Simulation summary

| Formula | Symmetry | System | Theory | Remark | Result |
|---|---|---|---|---|---|
| the reaction AlH(CH3)2* → AlH(CH3)* + CH3* on Al/Ni-terminated NiAl(110) precovered with 8.5 CO per nm² | - | 0.94 nm² cell | r2SCAN+rVV10//rev-vdW-DF2 | this method puts whole depositions too far uphill; the layer rearranges into a higher form than its reference, and a lower one may exist | energy change of the surface reaction, each species adsorbed on its own 0.35 eV |
| gaseous Mo(NtBu)(NMe2) | - | name: (tert-butylimido)(dimethylamido)molybdenum | ωB97X-D3(BJ) | - | ZPE 5.677 eV |
| H$_{2}$O* dissociation to OH* + H* at the (0001) surface of cobalt | - | - | RPBE//rev-vdW-DF2 | - | activation energy from the adsorbed reactant 1.08 eV; E$_{a}$,app (from the gas-phase reactant) 1.03 eV |
| reaction WF$_{6}$(g) + Si$_{2}$Cl$_{6}$(g) → W(SiCl$_{3}$)F$_{5}$(g) + SiCl$_{3}$F(g) | - | - | PW6B95-D3(BJ)//ωB97X-D3(BJ) | not checked against measurements | enthalpy of activation at 298 K (singlet pathway, from separated reactants) 231.6 kJ mol⁻¹ |
| amorphous In-Ga-Zn-O (In:Ga:Zn = 1:1:2) | - | Zn atom (bonded to 4 O at 1.95 to 2.15 Å), quenched structure 3, no defects | HSE06 on r2SCAN geometries | such values missed their lab check; a learned potential made the glass | electric quadrupole interaction constant C_Q(⁶⁷Zn) 26.6 MHz |
| clean Ta(110) | - | ordered monolayer of the carboxylic acid C19H38O2 (R-COOH → RCOO* + ½ H2, R = octadecyl), packing density 5.21 molecules/nm², 2 per supercell | rev-vdW-DF2 | not checked against measurements | WF of the uncoated surface 5.04 eV |
| near-interface V_O in a Hf$_{0.5}$Zr$_{0.5}$O$_{2}$/SiO$_{2}$/Si(001) heterostructure | - | 4.7 Å into the amorphous Hf0.5Zr0.5O2 from interface 3, the second interface of SiO2 with Hf0.5Zr0.5O2, at a site bonded to 2 Hf + 1 Zr | r2SCAN | one site in one model; a metastable level in HSE06; the glass itself may hold the carrier; includes a wider rearrangement of the stack; not converged with the cell's size; the same calculation in HSE06 missed its lab check | +1/0 trap level above the silicon valence band edge 0.28 eV |
| a-HfO$_{2}$ with a surface OH coverage of 6.7 per nm² | - | reaction O-H* + Hf(NMe2)4 → O-Hf(NMe2)3* + HNMe2 (Hf(NMe2)4 = tetrakis(dimethylamido)hafnium) at a full inhibitor layer of ethanethiol (bound by EtSH + OH* → C2H5S* + H2O; 3.3 per nm²), less one molecule per cell,, in-plane cell area 1.19 nm² | HSE06-D3(BJ)//r2SCAN+rVV10 | not checked against measurements; an unconfirmed saddle; one patch of a glass that a learned potential made | transition-state energy relative to the separated reactants -1.45 eV; transition-state destabilization by the inhibitor (positive if raised), inhibited minus uninhibited surface at their respective best sites 0.60 eV |
| amorphous indium gallium oxide with an atomic In:Ga ratio of 3:1 | - | O atom (neighbours Ga at 1.82 Å (which has 4 O), In at 2.19 Å (6 O), In at 2.31 Å (6 O), In at 2.41 Å (6 O)), defect-free quenched configuration #3, spectral broadening 1 eV, measured ZnO peak used as the energy calibration standard | r2SCAN with half a core hole | such values missed their lab check; a learned potential made the glass | X-ray absorption onset E$_{onset}$ at the O K edge (0.25 Mb criterion) 532.30 eV; centre of gravity of the oxygen K-edge X-ray absorption spectrum over 528–548 eV 538.34 eV; energy position of peak 1 of 2 in the O K-edge X-ray absorption near-edge structure 534.3 eV; absorption peak position E$_{peak}$ at the O K edge (peak 2 of 2) 538.5 eV |
| niobium–tantalum neutral-atom pair in isolation | - | lowest-energy state found, classical scattering from the repulsive branch, as a function of c.m. collision energy | scalar-relativistic MP2 | not checked against measurements; far from CCSD(T), as second order isn't enough | diffusion cross section at 100 eV 4.60 Å²; diffusion cross section at 300 eV 3.15 Å²; diffusion cross section at 1000 eV 1.87 Å²; diffusion cross section at 3000 eV 1.05 Å² |
| the gas-phase dissociative electron attachment e⁻ + Cu(acac)(NH3) → Cu(NH3)⁻ + acac | - | acac: acetylacetonato | r2SCAN-D4//ωB97X-D3(BJ) | not checked against measurements | 0 K thermochemical threshold energy 3.75 eV |
| t-BaTiO$_{3}$(001) (space group P4mm) between Ru-terminated RuAl(001) electrodes in short circuit | - | 17 cation-containing layers counted from one interface to the other in the polarization direction, BaO facing the electrodes, RuAl of CsCl type strained into registry with the film, atomically abrupt, monodomain | r2SCAN+rVV10 | not checked against measurements; the electrode is strained by up to 5.9% | out-of-plane polar shift between the cation and anion sublattices at cation layer 7 0.11 Å; out-of-plane polar shift between the cation and anion sublattices at cation layer 8 0.13 Å; out-of-plane polar shift between the cation and anion sublattices at cation layer 9 0.11 Å; out-of-plane polar shift between the cation and anion sublattices at cation layer 10 0.13 Å; out-of-plane polar shift between the cation and anion sublattices at cation layer 11 0.11 Å; out-of-plane polar shift between the cation and anion sublattices at cation layer 12 0.13 Å |
| bcc Mo(110) / 7.2 Cl atoms per nm² / hcp Ru(0001) junction | - | written bottom/top, 14:15 surface unit cells matched, mismatch strain up to 1.4%, each crystal twisted by 11° from the previous one (close-packed rows) | r2SCAN | this method missed its lab check; an idealized interface; a lower structure may exist | work of separation at the weakest cut 2.04 J/m^2 |
| amorphous In-Ga-Zn-O (In:Ga:Zn = 2:1:2) | - | O atom (neighbours Zn at 1.94 Å (which has 4 O), Ga at 1.96 Å (5 O), Zn at 2.03 Å (6 O), Zn at 2.07 Å (5 O)), defect-free quenched configuration #3, spectral broadening 1 eV, measured ZnO peak used as the energy calibration standard | r2SCAN with a full core hole | such values missed their lab check; a learned potential made the glass | X-ray absorption onset E$_{onset}$ at the O K edge (0.25 Mb criterion) 532.50 eV; centre of gravity of the oxygen K-edge X-ray absorption spectrum over 528–548 eV 538.71 eV; energy position of peak 1 of 2 in the O K-edge X-ray absorption near-edge structure 534.8 eV; absorption peak position E$_{peak}$ at the O K edge (peak 2 of 2) 539.8 eV |
| fluorine interstitial defect in a-In-Zn-O, In/Zn = 1/3 | - | site of a threefold-coordinated fluoride anion at charge -1, F bound to Zn at 2.05 and 2.05 Å and In at 2.19 Å, E$_{F}$ at the bottom of the conduction band, ½F$_{2}$ reference | HSE06 (relaxed in HSE06) | a learned potential made the glass; not checked against measurements; one site in one model | defect formation energy, q = -1 -2.56 eV |
| Ba-substituted polar orthorhombic Hf$_{0.5}$Zr$_{0.5}$O$_{2}$ with Ba on 6.25% of cation sites and 3.12% of the O sites vacant to compensate it | - | (111) film, +2% epitaxial strain, one Hf$_{15}$Zr$_{15}$Ba$_{2}$O$_{62}$ SQS supercell | r2SCAN+rVV10 | the polar phase is strongly distorted | V/N$_{cation}$ 34.64 Å^3; average anion off-centring along the polar direction, relative to the fluorite sites 0.209 Å; average biaxial film stress σ$_{f}$ (compressive negative) 3.0 GPa |
| bare amorphous InGaZnO$_{4}$ substrate | - | N atom (bonded to 2 C and Zr, and to Zn of the surface) of intact adsorbed Zr(NMe2)4, 0.86 nm⁻² coverage | PBEsol ΔSCF on r2SCAN+rVV10 geometries | its lab check passed, but had no case like this; one small patch, and a learned potential made the glass; partly dissociated, with a bond stretched by over 18% | N 1s core ionization energy (relative to the vacuum level of the surface with no adsorbate, calibrated using one experimental peak) 404.45 eV |
| CHC on the Si-terminated (111) surface of NiSi$_{2}$ | - | - | optB88-vdW//rev-vdW-DF2 | the same calculation in rev-vdW-DF2 missed its lab check | formation energy with CH$_{4}$(g) and H$_{2}$(g) as reference states 3.68 eV |
| non-resonant production of the fragment ion pair Ga⁻ + NH$_{3}$⁺ by electron impact on gaseous Ga(NH$_{3}$) | - | - | B2GP-PLYP-D3(BJ)//ωB97X-D3(BJ) | not checked against measurements; an atom's spin-orbit lowering may be too small | 0 K thermochemical threshold energy 10.23 eV |
| W3O8 | Pbam | - | rev-vdW-DF2 | - | nearest-neighbor O-O distance 2.359 Å; minimum O-W distance 1.823 Å; nearest-neighbor W-W distance 3.287 Å |
| protonolysis reaction NbF5 + (CH3)2NNH2 → Nb(CH3N(CH3)NH)F4 + HF in the gas phase | - | - | r2SCAN-D4//ωB97X-D3(BJ) | the same calculation in ωB97M-V missed its lab check on transition metals' reaction enthalpies | ΔH$_{r}$(T = 298 K) 18.4 kJ mol⁻¹ |
| polar Pca2₁ phase of ZrO$_{2}$ with 3.12 cat.% Lu and 3.12 cat.% Ta | - | no applied stress, random alloy modelled by one Zr$_{30}$LuTaO$_{64}$ SQS, single-domain, axis convention: 1 the longest axis, 3 parallel to P on the fluorite-referenced branch | PBEsol | not checked against measurements | C$_{11}$ 361 GPa; C$_{22}$ 373 GPa; C$_{33}$ 361 GPa; C$_{23}$ 125 GPa; C$_{13}$ 111 GPa; C$_{12}$ 144 GPa |
| clean AlAs(110) | - | reaction Zn (adatom) + Al (top layer) → Zn (top layer) + Al (adatom) (an adatom's exchange into the top layer), 1.36 nm² cell | HSE06-D3(BJ)//r2SCAN+rVV10 | not checked against measurements | net energy change on reaction, ΔE 0.86 eV; E$_{rxn}$ to the product, at the best site located 0.11 eV |
| CH$_{3}$CH(CH$_{2}$)CH$_{3}$ transfer from adsorbed Al(CH$_{3}$CH(CH$_{2}$)CH$_{3}$)F to the Al/Co-terminated CoAl(110) surface leaving adsorbed AlF | - | - | rev-vdW-DF2 | - | Al-C bond length in the transition state (breaking bond) 2.43 Å; absolute value of the transition-state imaginary frequency, frozen slab 88 cm⁻¹; q$_{ads}$(TS), net Bader charge 0.47 e; zero-point energy contribution to the forward activation barrier -0.03 eV |